{"formula": "an O vacancy near the interface of amorphous Al2O3 on amorphous In3GaZn2O8", "case": "4.2 Å into the amorphous Al2O3 from interface 1, at a site bonded to 3 Al", "xc": "TASK", "remark": "one site in one model; shallow levels aren't counted; a lower structure may be missing", "thermodynamically stable charge state for all Fermi levels in the gap of amorphous In₃GaZn₂O₈ [e]": 2}